transition-state theory on rev-vdW-DF2//r²SCAN+rVV10 predicts that the reaction MoCl5 → MoCl4* + Cl* at a full inhibitor layer of p-toluidine (bound by toluidine → C7H8N* + ½ H2; 5.6 per nm²), less one molecule per cell, on bare TiN(100) (1.78 nm² cell, gas at 10 Pa) (remark: not checked against measurements; each molecule is taken to wait as the bound ion; from a constrained structure, not a true saddle; the adsorbed precursor is ionized, so this holds only at about one per cell; the top may be a constrained point on the way into the layer; with estimated vibrations) has a log10 of the forward rate constant from the adsorbed state (s⁻¹) at 400 °C of -7.2.